Computed values

HISS+SOC run on Ba2CaTeO6, (110) film, about 12 Å thick, with Se for the outermost O finished: calculated band gap = 1.55 eV
HSE06 hybrid DFT run on ordered Cu2Zn0.5Cd0.5SiS2Se2 in P1 finished: calculated band gap = 1.97 eV
HSE06 hybrid DFT run on Al2HfSc4 in R-3m, (0001) surface, t_film = 14.5 Å finished: calculated band gap = 0.00 eV
HSE06 hybrid DFT run on ordered Hg0.25Mg0.5Zn0.25Te in Pmm2 finished: calculated band gap = 1.80 eV
TASK run on InSbS in Cm, sheet, layer count 1 finished: calculated band gap = 1.93 eV
r2SCAN+D3(BJ)-ATM run on BiGaPt2ZrHf in I-4 finished: calculated band gap = 1.03 eV
DFT (PBEsol) run on Rb2HOCl in P21/m finished: calculated band gap = 3.58 eV
HISS+SOC run on Ti2Ge, (10-10) film, approx. thickness 12 Å, Ni instead of the outermost Ti finished: calculated band gap = 0.00 eV